Calculated properties

According to r2SCAN, hexagonal Zr3Ni2PdAl3 (space group P-62m) has a mean Bader charge on zirconium atoms of 1.51 e, a mean Bader charge on nickel atoms of -2.06 e, a mean Bader charge on palladium atoms of -3.10 e and a mean Bader charge on aluminum atoms of 0.90 e.